DFT results

Formula, System, Theory, Remark, "Log10 of the equilibrium fractional coverage by the intact molecule, ignoring reactions (250 °C)"
"amorphous SiO2 with a methylated surface, used as a model of SiOCH, having 2.8 Si-CH3 and 1.4 OH per square nanometer", "bis(ethylcyclopentadienyl)ruthenium adsorbed on a full inhibitor layer of (tert-butyl)(dimethylamino)dimethylsilane (bound by SiMe2(tBu)(NMe2) + H* → SiC6H15* + C2H7N; 0.7 per nm²), surface cell area 1.45 nm², p = 10 Pa", transition-state theory on r2SCAN+rVV10, not checked against measurements; one patch of a glass that a learned potential made; the slab may have a lower form; with estimated vibrations, -7.4